Calculated properties

r2SCAN+rVV10 predicts that a film of Fe3Al(111) on SrIn2P2(0001) (remark: this method failed a lab check: work of separation) has an ideal work of separation of 3.55 J/m2.

r2SCAN with HSE06 band edges predicts that TaNi3 on ZnTe(110) (remark: this method failed its lab check) has an n-type barrier height of 0.85 eV and a p-type barrier height of 1.10 eV.

r²SCAN gives As-doped TiSi(001)/Si(111) interface (As on Si site) (impurity sheet density 1.95×10¹⁴ cm⁻²) (remark: the contact is strongly strained; an idealized interface; this method failed its lab check) a relative energy when substituting for Si in the bulk-like region of Si (main interface site = 0) of 1.10 eV, an E(Si site, 6th atomic layer of Si) − E(main interface site) of 1.06 eV, an energy at the substitutional site in the third Si atomic layer relative to the main interface site of 0.87 eV, an E(Si site, 2nd atomic layer of Si) − E(main interface site) of 0.67 eV, a relative energy when substituting for Si in the first Si atomic layer (main interface site = 0) of 0.49 eV and a ΔE vs. main interface site (Si site, TiSi atomic layer 1) of 0.00 eV.

r2SCAN+rVV10 gives P41212 SiO2(101) on monolayer SnS2, which rearranged (remark: an idealized interface; this method failed its lab check) an ion-clamped inverse interfacial capacitance Ci⁻¹ of 3.2 m²/F and a ΔEOT (frozen ions) of 1.1 Å.

r2SCAN+rVV10 predicts that Na(110) deposited on MgO(001) (remark: this method failed a lab check: a work of adhesion's change between two substrates) has an ideal work of separation of 0.28 J/m2, a work of adhesion (limited to the metal's work of cohesion) of 0.28 J/m2 and an angle of contact of 86 °.

r2SCAN with HSE06 band edges predicts that Nb3Au2 on top of CdTe(001) (remark: this method failed its lab check) has an n-type barrier height of -0.01 eV and a p-type barrier height of 1.26 eV.

r2SCAN with HSE06 band edges gives TiSi2 on O-terminated diamond(001) (remark: this method failed its lab check) an n-type barrier height of 3.05 eV and a p-type barrier height of 2.25 eV.

r2SCAN+rVV10 gives a film of CdO(100) on InI(010) an ideal work of separation of 0.63 J/m2, a shortest nearest-neighbour distance across the interface of 2.60 Å and an interfacial dipole energy of -0.35 eV.

r2SCAN+rVV10 predicts that Ag(001) deposited on Pd2Si(11−21) has an ideal work of separation of 2.34 J/m2, a work of adhesion (limited to the metal's work of cohesion) of 2.34 J/m2, an angle of contact of 36 ° and an interfacial distance of 1.95 Å.

r2SCAN+rVV10 with HSE06 band edges gives R-3m Ba2NF(10-11) on Ia-3 Ho2O3(110) (remark: 4f levels left out) a barrier height for holes going from Ba2NF to Ho2O3 of 2.24 eV and a barrier height for electrons going from Ho2O3 to Ba2NF of -1.46 eV.

r2SCAN+rVV10 gives a film of rhombohedral Ga2O3(10-11) on MgWO4(010) an ideal work of separation of 0.89 J/m2, a shortest nearest-neighbour distance across the interface of 2.01 Å and an interfacial dipole energy of 1.11 eV.

r2SCAN+rVV10 gives a film of MnPt(110) on HfS2(0001) a shortest nearest-neighbour distance across the interface of 2.41 Å and an interfacial dipole energy of -0.75 eV.